Calculated properties

When a (10-10) film of Ca6PdBi2 (about 7 Å thick (on the ordered crystal's own axes), with Mg for the outermost Ca) is calculated with DFT (PBEsol), the density of states N(E) averaged over approximately E<sub>F</sub> ± 0.2 eV is 0.570 states/eV per atom. When Ta5WRu4 (P4/mmm) is calculated with BLYP, the density of states N(E) averaged over approximately E<sub>F</sub> ± 0.2 eV is 1.036 states/eV per atom. When a (100) slab of triclinic Ag<sub>7</sub>Cu<sub>2</sub> intermetallic (P-1, no. 2) (film thickness 9.3 Å) is calculated with DFT-LDA, the density of states N(E) averaged over approximately E<sub>F</sub> ± 0.2 eV is 0.264 states/eV per atom. We ran HSEsol+SOC on a thin film exposing the (001) face of MgScNi intermetallic (≈8-Å-thick layer with the outermost Mg substituted by Zn, indices in the ordered crystal's lattice basis) and found that its density of states N(E) averaged over approximately E<sub>F</sub> ± 0.2 eV is 0.659 states/eV per atom. We ran r2SCAN meta-GGA on a (110) slab of tetragonal Nb<sub>5</sub>Mo<sub>4</sub>Cu intermetallic (P4/mmm, no. 123) (film thickness 9.1 Å) and found that its density of states N(E) averaged over approximately E<sub>F</sub> ± 0.2 eV is 0.901 states/eV per atom. When a (0001) slab of hexagonal GdCd<sub>3</sub> intermetallic (P6<sub>3</sub>/mmc, no. 194) (film thickness 7.4 Å) is calculated with HSE06 hybrid DFT (remark: doubtful), the density of states N(E) averaged over approximately E<sub>F</sub> ± 0.2 eV is 0.472 states/eV per atom. We ran HSE06+D3(BJ) on a sheet of NbSn2PtS8 (P2/m) (2 layers) (remark: doubtful) and found that its density of states N(E) averaged over approximately E<sub>F</sub> ± 0.2 eV is 0.203 states/eV per atom. When a tetragonal silver copper indium sulfide Ag<sub>2</sub>CuInS<sub>4</sub>(100) slab (I-4, no. 82) (film thickness 14.0 Å) is calculated with r2SCAN meta-GGA, the density of states N(E) averaged over approximately E<sub>F</sub> ± 0.2 eV is 0.536 states/eV per atom.